With r2SCAN, we obtain for the Ni₂Pd₄Cu₃In₃(201̄) surface (P1̄) (no spin) a surface energy of 1.3 J/m². Calculations on the ScTi₆Ru₇(134̄1) surface (R3̄) with r2SCAN yield a surface energy of 3.0 J/m². With r2SCAN, we obtain for the W₂Mn₂SiB₄(010) surface (Immm) a surface energy of 1.0 J/m². With r2SCAN, we obtain for the ZrWCo₄(100) surface (F4̄3m) a surface energy of 2.8 J/m².